reconstructed F-terminated a-Al2O3 surface, one impact of a neutral 35 eV Ar atom, at normal incidence, aiming point 0.1 Å from the highest-lying atom (F), impact line 0.07 Å from F 1.3 Å higher than the top and 0.98 Å from Al at the top, slab temperature 0 K, depths taken below the host's highest atom, negative above it
functional: r2SCAN molecular dynamics
remark: one trajectory, not a mean; a learned potential made the glass
kinetic energy of the slab (at 1 fs): 0.00 eV
kinetic energy of the slab (at 6 fs): 0.00 eV
kinetic energy of the slab (at 11 fs): 0.06 eV
kinetic energy of the slab (at 17.2 fs): 4.89 eV
kinetic energy of the slab (at 18.3 fs): 7.55 eV
kinetic energy of the slab (at 30.9 fs): 25.17 eV

bare W(100), one impact of a neutral 25 eV He atom, incident along the normal, on a line that passes 1.18 Å from W at the top and 1.79 Å from W at the top, slab at 0 K, depths below the host's highest atom, negative above it
functional: r2SCAN molecular dynamics
remark: one trajectory, not a mean
kinetic energy of the slab (at 0.4 fs): 0.00 eV
kinetic energy of the slab (at 2.3 fs): 0.00 eV
kinetic energy of the slab (at 4.1 fs): 0.00 eV
kinetic energy of the slab (at 6 fs): 0.00 eV
kinetic energy of the slab (at 8 fs): 0.01 eV
kinetic energy of the slab (at 10.3 fs): 0.13 eV

dimerized Si(100) (2×1) with a single Br chemisorbed on every dimer atom, one impact of a neutral 50 eV Ar atom, normal incidence, aimed 0.1 Å from the highest Si atom, on a line passing 0.77 Å from an Br 2.1 Å above the top and 0.10 Å from an Si at the top, slab at 0 K, depths below the host's highest atom, negative above it
functional: r2SCAN molecular dynamics
remark: one trajectory, not a mean
kinetic energy of the slab (at 190.8 fs): 13.93 eV
kinetic energy of the slab (at 524.9 fs): 7.50 eV

rearranged form of amorphous Si3N4 with NH2 and NH, one impact of a neutral 25 eV Cl atom, incident along the normal, on a line that passes 1.12 Å from N 4.2 Å below the top and 0.41 Å from Si 5.2 Å below the top, slab at 0 K, depths below the host's highest atom, negative above it
functional: r2SCAN molecular dynamics
remark: one trajectory, not a mean; a learned potential made the glass
kinetic energy of the slab (at 0.8 fs): 0.00 eV
kinetic energy of the slab (at 6.1 fs): 0.02 eV
kinetic energy of the slab (at 11.4 fs): 0.04 eV
kinetic energy of the slab (at 16.8 fs): 0.06 eV
kinetic energy of the slab (at 22.1 fs): 0.17 eV
kinetic energy of the slab (at 27.5 fs): 0.32 eV